First-principles data

We ran PET-OMat-S (machine-learned potential) on LaAgAl$_6$ [#123] and found that its wavenumber of the lowest-lying optical phonon at the Brillouin zone centre (negative if imaginary) is 50.35 1/cm.